[HSE06] rhombohedral Ge1 O3 Ti1 (R-3): calculated least direct gap = 2.41 eV
[r²SCAN+rVV10] NaPb6Sn (P4/mmm): volume = 29.2 Å³/atom
[PBEsol] orthorhombic As4 Ba1 Cu4 Ra1 (Cmmm): net magnetic moment = 0.00 μB/atom
[phonons alone in PBEsol, at 300 K] tetragonal B1 Ca1 N1 Ni1 (P4/nmm): mean free path of electrons at 300 K = 12.4 nm
[r2SCAN] tetragonal La1 Si1 Tc1 (P4/nmm): resistivity at 300 K of a square wire 8 nm wide in r2SCAN = 93.7 μΩ cm
[HSE06] triclinic C2 Na2 O6 Sr1 (P1): calculated least direct gap = 6.05 eV
[a learned potential, on a structure that the potential relaxed and DFT didn't] hexagonal B2 S1 Sc2 (P-6m2): volume by a learned potential, on a structure that it relaxed and DFT didn't = 12.70 Å³ per atom, formation energy by a learned potential, on a structure that it relaxed and DFT didn't = -1.303 eV per atom, energy above rivals by a learned potential, on a structure that it relaxed and DFT didn't = 67 meV per atom
[DD-RSH-CAM with spin-orbit coupling] rhombohedral La1 S2 Tl1 (R-3m): calculated excess of the least direct gap over the band gap by DD-RSH-CAM = 0.46 eV